Calculated properties

At the PBEsol level, HgZn₂S₂Se [R3m, no. 160] shows a lowest optical phonon at the zone centre (negative if imaginary) of 27.56 cm⁻¹.
According to PET-OMat-S (machine-learned potential), Pd2Au4In3 [C2/c] has a lowest optical phonon at the zone centre (negative if imaginary) of 17.03 cm⁻¹.
According to SevenNet-0 (machine-learned potential), SrNi2F6 [P-31m] has a lowest optical phonon at the zone centre (negative if imaginary) of 103.9 cm⁻¹.
According to MACE-MPA-0 (machine-learned potential), Ba₄SbBiO [I4mm, no. 107] has a lowest optical phonon at the zone centre (negative if imaginary) of 40.24 cm⁻¹.
According to MACE-MPA-0 (machine-learned potential), Ag₅Sn [Cmmm, no. 65] has a lowest optical phonon at the zone centre (negative if imaginary) of 68.29 cm⁻¹.
According to PBEsol, IrCoGa2 [P4/mmm] has a lowest optical phonon at the zone centre (negative if imaginary) of 107.8 cm⁻¹.
According to PBEsol, Mg₃La₃Pt₂Pd [P6̄2m, no. 189] has a lowest optical phonon at the zone centre (negative if imaginary) of 72.21 cm⁻¹.
At the MEAM (force field) level, Fe₃Al₅ [P4/mmm, no. 123] shows a lowest optical phonon at the zone centre (negative if imaginary) of 83.23 cm⁻¹.
According to PET-OMat-S (machine-learned potential), Hf₂VC₃ [P3̄m1, no. 164] has a lowest optical phonon at the zone centre (negative if imaginary) of 121.5 cm⁻¹.
According to SevenNet-0+D3(BJ) (machine-learned potential), Hf₂Zr₃S₇Se₃ [Cm, no. 8] has a lowest optical phonon at the zone centre (negative if imaginary) of 51.26 cm⁻¹.
According to PBEsol, Sc6SeS5 [C2/m] has a lowest optical phonon at the zone centre (negative if imaginary) of 99.22 cm⁻¹.
At the PBEsol level, Ti₃V₂C₅ [C2/m, no. 12] shows a lowest optical phonon at the zone centre (negative if imaginary) of 252.4 cm⁻¹.
At the PBEsol level, Ti₄NO [I4₁md, no. 109] shows a lowest optical phonon at the zone centre (negative if imaginary) of 45.46 cm⁻¹.
At the PBEsol level, MgNbPt₂ [P4/mmm, no. 123] shows a lowest optical phonon at the zone centre (negative if imaginary) of 91.71 cm⁻¹.
At the PET-MAD-S 1.6 (machine-learned potential) level, InPS₂Se₂ [C2, no. 5] shows a lowest optical phonon at the zone centre (negative if imaginary) of 51.84 cm⁻¹.
According to PBEsol, CaZrP [P4/nmm, no. 129] has a lowest optical phonon at the zone centre (negative if imaginary) of 143.8 cm⁻¹.
At the PBEsol level, BiAsS₃ [Pnma, no. 62] shows a lowest optical phonon at the zone centre (negative if imaginary) of 12.30 cm⁻¹.
According to MEAM (force field), Cr2Co [I4/mmm] (remark: doubtful: it relaxed to a cell whose proportions differ from the given one's by over 8%) has a lowest optical phonon at the zone centre (negative if imaginary) of 113.8 cm⁻¹.
According to PBEsol, VMnAl₂ [F4̄3m, no. 216] has a lowest optical phonon at the zone centre (negative if imaginary) of 212.2 cm⁻¹.
At the Stillinger-Weber (force field) level, CdHg₂S₃ [Cmc2₁, no. 36] shows a lowest optical phonon at the zone centre (negative if imaginary) of 63.69 cm⁻¹.
According to PET-MAD-S 1.6 (machine-learned potential), La₆PS₅ [C2/m, no. 12] has a lowest optical phonon at the zone centre (negative if imaginary) of 95.88 cm⁻¹.
At the EAM (force field) level, Ta₃W₂Mo [P3m1, no. 156] shows a lowest optical phonon at the zone centre (negative if imaginary) of 113.5 cm⁻¹.
At the MACE-MPA-0 (machine-learned potential) level, NbVSb₄ [Cm, no. 8] shows a lowest optical phonon at the zone centre (negative if imaginary) of 85.83 cm⁻¹.
According to PET-OMat-S (machine-learned potential), ordered ScTe₀.₅Se₀.₅ [P6̄m2, no. 187] has a lowest optical phonon at the zone centre (negative if imaginary) of 127.5 cm⁻¹.
At the PBEsol level, CaCu₂As₂ [P3̄m1, no. 164] shows a lowest optical phonon at the zone centre (negative if imaginary) of 58.03 cm⁻¹.
At the PBEsol level, MgBeZnTe₃ [P3m1, no. 156] shows a lowest optical phonon at the zone centre (negative if imaginary) of 34.51 cm⁻¹.
At the PET-MAD-S 1.6+D3(BJ) (machine-learned potential) level, Sr2CdPAs [Cmc21] shows a lowest optical phonon at the zone centre (negative if imaginary) of 70.45 cm⁻¹.
According to EAM (force field), CoPt₆Ni₅ [Cmmm, no. 65] has a lowest optical phonon at the zone centre (negative if imaginary) of 70.53 cm⁻¹.
At the PET-OMat-S (machine-learned potential) level, TaPt2Ni [Pmmn] shows a lowest optical phonon at the zone centre (negative if imaginary) of 78.38 cm⁻¹.
According to MACE-MPA-0 (machine-learned potential), RuIr₂NiAl₄ [P4mm, no. 99] has a lowest optical phonon at the zone centre (negative if imaginary) of 78.35 cm⁻¹.
According to PET-OMat-S (machine-learned potential), W₄Mo₃ [R3m, no. 160] has a lowest optical phonon at the zone centre (negative if imaginary) of 134.1 cm⁻¹.
According to PET-OMat-S (machine-learned potential), Ag2HgGeS3Se [Cm] has a lowest optical phonon at the zone centre (negative if imaginary) of 25.96 cm⁻¹.